Re$_2$Mn$_4$Fe$_8$Si$_4$Bi$_5$ (space group Cmmm, orthorhombic) (face: (1 1 1)) was studied in r2SCAN, with faces that a learned potential relaxed and DFT didn't, where its formation energy of a 5 nm particle, from slabs that a learned potential relaxed and DFT didn't equals 0.238 eV per atom.
KTl$_3$MnV$_2$TeO$_{12}$ (space group P1, triclinic) was studied in r2SCAN+rVV10, with faces that a learned potential relaxed and DFT didn't, where its formation energy of a 5 nm particle, from slabs that a learned potential relaxed and DFT didn't equals -1.785 eV per atom.
Within r2SCAN+rVV10, with faces that a learned potential relaxed and DFT didn't, NaLiSiB$_3$ (space group R-3m, rhombohedral) is found to have a formation energy of a 5 nm particle, from slabs that a learned potential relaxed and DFT didn't of -0.065 eV per atom.
Within r2SCAN+U+rVV10, with faces that a learned potential relaxed and DFT didn't, Ca$_2$Ni$_3$O$_8$ (space group R-3m, rhombohedral) is found to have a formation energy of a 5 nm particle, from slabs that a learned potential relaxed and DFT didn't of -1.427 eV per atom.